DFT results

## Ta-terminated θ-TaN(0001) slab, bare, etch step ClF3(g) → Cl (on 3 Ta) + 3 F (each on 3 Ta) (ClF3 breaking its Cl-F bond), 0.89 nm² supercell
RPBE//r²SCAN+rVV10 results
remark: not checked against measurements; its electronic state is in doubt; the surface is metastable, as it has a lower form
ΔE_rxn (separated reactants → product): -13.99 eV

## dissociation of adsorbed cyclo[CH₂CH₂CHCHCH₂CHCHCH] into cyclo[CCHCH₂CH₂CHCHCH₂CH]* and H* on Pt(111)
r²SCAN+rVV10//rev-vdW-DF2 results
remark: not checked against measurements
ΔEr (each adsorbed species calculated separately): -0.06 eV

## bare W(110), reaction NMe2* → NMe* + CH3* (ligand's decomposition on a metal; following HNMe2 → NMe2* + H), 1.13 nm² cell
RPBE//r²SCAN+rVV10 results
remark: not checked against measurements
energy of reaction: -1.26 eV
reaction energy to the product at the most stable site found: -1.45 eV

## (101) surface of α-cristobalite SiO₂ with 4.9 Q³ silanols per nm², reaction O-H* + In(NMe2)3 → O-In(NMe2)2* + HNMe2 (first ligand exchange), cell area 1.63 nm²
RPBE//r²SCAN+rVV10 results
remark: not checked against measurements
reaction energy from separated reactants to separated products at the most favorable site found: -1.04 eV

## decomposition of adsorbed SiH₃OC(CF₃)(CHC(CF₃)(O)) to adsorbed hfac and SiH₃ on Ir(111), hfac: hexafluoroacetylacetonate
r²SCAN+rVV10//rev-vdW-DF2 results
remark: not checked against measurements
ΔEr (each adsorbed species calculated separately): -2.48 eV

## the reaction AlH2F* → AlH2* + F* on Al-terminated D023-ZrAl3(110)
RPBE//rev-vdW-DF2 results
remark: this method puts whole depositions too far uphill
ΔEr (each adsorbed species calculated separately): 0.23 eV

## bare (110) facet of InAs, etch step (*As)2(*AsF)InF → the surface without it + InF(g) (InF leaving; once the site has reacted with 1 F2), 1.57 nm² supercell
HSE06-D3(BJ)//r²SCAN+rVV10 results
remark: not checked against measurements
E_rxn to the isolated products: 2.60 eV
desorption energy of the product molecule: 1.67 eV

## reaction acac* → CH3C(CH)O* + CH3CO* on Al/Ru-terminated RuAl(110), acac: acetylacetonate
r²SCAN+rVV10//rev-vdW-DF2 results
remark: not checked against measurements; the slab's lower magnetic state isn't used
ΔEr (each adsorbed species calculated separately): -0.51 eV

## vitreous HfO₂, reaction Hf-O + H2S → Hf-SH + H-O of one molecule with one Hf-O bond, one site selected for a low-lying transition state and product, d(Hf–O) = 2.08 Å, ∠Hf–O–Hf = 106° and 147° involving this bond, attacked Hf with 6 O neighbors, leaving O with 3 Hf
r²SCAN on r²SCAN+rVV10 geometries results
remark: the same calculation in r2SCAN+rVV10 missed its lab check on reaction energies; a learned potential made the glass; other bonds change too; the search is unsure in glasses with a metal; the attacked bond doesn't fully break
ΔE_rxn (vs. free molecule + empty glass, negative = favourable): 0.53 eV

## HI* + * → H* + I* on Si-terminated Mo₅Si₃(110), with * a surface site
RPBE//rev-vdW-DF2 results
remark: not checked against measurements
ΔEr (each adsorbed species calculated separately): -1.98 eV

## amorphous Ta2O5 with 4.7 OH per nm², reaction O-H* + O-Zr(C5H5)(NMe2)2* → (O)2Zr(C5H5)(NMe2)* + HNMe2 (later ligand exchange; following O-H* + ZrCp(NMe2)3 → O-Zr(C5H5)(NMe2)2* + HNMe2; the grafted Zr is bonded to one O of the surface; one surface proton has also moved), 1.27 nm² cell
HSE06-D3(BJ)//r²SCAN+rVV10 results
remark: not checked against measurements; one patch of a glass that a learned potential made; the starting surface has a lower form
reaction energy ΔEr to the isolated products: -0.13 eV
reaction energy to separated products at the most favorable site found: -0.43 eV
reaction energy to the adsorbed products, before desorption: -1.00 eV
desorption energy E_des (gaseous product): 0.87 eV

## the reaction CH2CH* → CH2C* + H* on Hf/N-terminated HfN(100)
rev-vdW-DF2 results
remark: not checked against measurements
ΔEr (each adsorbed species calculated separately): 0.68 eV

## vitreous MgSiO₃, reaction Si-O + HCl → Si-Cl + H-O of one molecule with one Si-O bond, lowest among the bonds of this kind examined
rev-vdW-DF2 on r²SCAN+rVV10 geometries results
remark: the same calculation in r2SCAN+rVV10 missed its lab check on reaction energies; a learned potential made the glass; the search is unsure in glasses with a metal
ΔE_rxn (vs. free molecule + empty glass, negative = favourable): 0.46 eV

## dissociation of adsorbed SiHI₂ into adsorbed SiI₂ and H on the O-covered, Si-terminated Mo₃Si(110) surface (5.9 O nm⁻²), supercell area of 1.35 nm²
RPBE//rev-vdW-DF2 results
remark: not checked against measurements; the layer rearranges into a higher form than its reference, and a lower one may exist; an adsorbed state may be short-lived
ΔEr (each adsorbed species calculated separately): 0.39 eV

## reaction Al(N(CH3)2)(dmap)* → Al(N(CH3)2)* + dmap* on Al/Cu-terminated θ-CuAl2(101), dmap: 1-dimethylamino-2-propoxide
optB88-vdW//rev-vdW-DF2 results
remark: this method puts whole depositions too far uphill
ΔEr (each adsorbed species calculated separately): 0.46 eV

## dissociation of adsorbed AlH into adsorbed Al and H on Ni(111)
rev-vdW-DF2 results
remark: this method puts whole depositions too far uphill
ΔEr (each adsorbed species calculated separately): -0.13 eV

## unpassivated GaN(101̄0) surface, etch step *NH2 + *NH → *N + NH3(g) (NH3 forming from NH2 and a neighbouring NH; once the site has reacted with 3 HBr), cell area 0.99 nm²
rev-vdW-DF2//r²SCAN+rVV10 results
remark: not checked against measurements; the initial surface may have a lower form
reaction energy for infinitely separated products: 3.57 eV
reaction energy to the adsorbed products, before desorption: 2.43 eV

## hydrogen-covered germanium (001) 2×1 surface, reaction H* + H* → H2(g) (recombinative desorption) at facing atoms of two dimer rows (Ge-H and Sn-H), 2.56 nm² supercell
HSE06-D3(BJ)//r²SCAN+rVV10 results
remark: not checked against measurements
reaction energy ΔEr to the isolated products: 1.42 eV
reaction energy to the adsorbed products, before desorption: 1.34 eV
desorption energy E_des (gaseous product): 0.07 eV

## reaction Rh(acac)(cod)* + O* → Rh(acac)* + cyclo[CH(O)CH2CH2CHCHCH2CH2CH]* on Rh(100), acac: acetylacetonate, cod: 1,5-cyclooctadiene
optB88-vdW//rev-vdW-DF2 results
remark: this method puts whole depositions too far uphill
ΔEr (each adsorbed species calculated separately): 0.45 eV

## vitreous La₂Hf₂O₇, reaction La-O + H2O → La-OH + H-O of one molecule with one La-O bond, 2.5 Å bond (low-product choice), La attacked with 7 O neighbours, leaving O with 2 Hf and 1 La neighbours at 105° and 108° to the bond
r²SCAN+rVV10 results
remark: this method missed its lab check on reaction energies; a learned potential made the glass; other bonds change too; the search is unsure in glasses with a metal; the attacked bond doesn't fully break; the energy may include a settling of the glass
ΔE_rxn (vs. free molecule + empty glass, negative = favourable): -1.83 eV

## Ge(111) covered by 1 ML H (one per top Ge atom), etch step Cl(g) → Cl (on its neighbour Ge), with the surface's Ge-Ge parted (the first reaction of Cl• near the Ge-Ge back bond of (*Ge)GeCl3; once the site has reacted with 2 HCl), 1.25 nm² supercell
RPBE//r²SCAN+rVV10 results
remark: not checked against measurements; its electronic state is in doubt; without the halogen atom's spin-orbit coupling
ΔE_rxn (separated reactants → product): -2.36 eV

## the reaction Al(C2H5)(Cp)* → Al(Cp)* + C2H5* on Al-terminated Ni2Al3(10-11)
r²SCAN+rVV10//rev-vdW-DF2 results
remark: this method puts whole depositions too far uphill; an adsorbate's ring lies on the surface, and has nearly left its metal
ΔEr (each adsorbed species calculated separately): -0.08 eV

## the reaction HCN* → CH* + N* on Al-terminated NiAl(100)
optB88-vdW//rev-vdW-DF2 results
remark: not checked against measurements
ΔEr (each adsorbed species calculated separately): -0.81 eV

## elementary step N₂H₄* → NH₂NH* + H* on C₂H₅-covered Ru(101̄5) with 5.9 preadsorbed C₂H₅ per nm², supercell area of 1.35 nm²
r²SCAN+rVV10//rev-vdW-DF2 results
remark: not checked against measurements; the layer rearranges into a lower form than its reference; the layer rearranges into a higher form than its reference, and a lower one may exist; the layer has a lower arrangement that the search missed; the search may have missed a lower arrangement of the layer
ΔEr (each adsorbed species calculated separately): -0.81 eV

## the reaction H2* → 2 H* on Mo(110) precovered with 1.8 CH2CHCHCH2 per nm², 1.12 nm² cell
rev-vdW-DF2 results
remark: not checked against measurements; the layer has a lower arrangement that the search missed
ΔEr (each adsorbed species calculated separately): -1.16 eV

## 4H-SiC(0001̄) (rest of the surface covered with H), reaction F* + H* → HF(g) (recombinative desorption) at two neighbouring top atoms (C-F and C-H), cell area 0.98 nm²
r²SCAN+rVV10 results
remark: not checked against measurements
ΔE_rxn (to separated products): 2.75 eV
reaction energy to the adsorbed products, before desorption: 2.31 eV
desorption energy of the gaseous byproduct: 0.44 eV

## ZnF2(110), ligand transfer F* + AlCl(CH3)2 → Cl* + AlF(CH3)2, which hands Cl to a top Zn atom (originally bonded to 5 F; already with 1 Cl in place of as many F), 1.65 nm² cell
HSE06-D3(BJ)//r²SCAN+rVV10 results
remark: not checked against measurements; other bonds change too
reaction energy before product desorption, relative to the separated reactants: -1.68 eV

## CH₃CHC* → CH₂CHC* + H* on Al/Cu-terminated η2-CuAl(001) (axes b < c < a)
rev-vdW-DF2 results
remark: not checked against measurements
ΔEr (each adsorbed species calculated separately): 0.24 eV

## bare β-Ga2O3(010), etch step *GaBr2 + HBr(g) → *GaBr2-Br + H (on 1 O) (HBr splitting its H-Br bond; once the site has reacted with 2 HBr), 1.37 nm² cell
RPBE//r²SCAN+rVV10 results
remark: not checked against measurements; other bonds change too; the surface is metastable, as it has a lower form
ΔE (separated reactants → product): -1.06 eV

## reaction Hf(MeCp)2* → Hf(cyclo[C(CH2)CHCHCHCH])(MeCp)* + H* on Si-terminated HfSi(210) (axes b < c < a)
optB88-vdW//rev-vdW-DF2 results
remark: this method puts whole depositions too far uphill; an adsorbate's ring lies on the surface, and has nearly left its metal
ΔEr (each adsorbed species calculated separately): -0.22 eV

## vitreous La₂O₃, reaction La-O + HBr → La-Br + H-O of one molecule with one La-O bond, lowest among the bonds of this kind examined
PBE0-D3(BJ) on r²SCAN+rVV10 geometries results
remark: the same calculation in r2SCAN+rVV10 missed its lab check on reaction energies; a learned potential made the glass; the search is unsure in glasses with a metal; the attacked bond doesn't fully break
ΔE_rxn (vs. free molecule + empty glass, negative = favourable): -3.05 eV

## otherwise clean (110)-oriented AlAs surface, reaction Ga(C2H5)2* → GaC2H5* + H* + C2H4(g) (β-hydride elimination; the group's β H atom goes to a surface Al atom that is three or more bonds from its site) at two bonded surface atoms (Al-H and As-Ga(C2H5)2), 1.36 nm² supercell
HSE06-D3(BJ)//r²SCAN+rVV10 results
remark: not checked against measurements
reaction energy ΔEr to the isolated products: 1.50 eV
reaction energy to the adsorbed products, before desorption: 0.84 eV
desorption energy E_des (gaseous product): 0.66 eV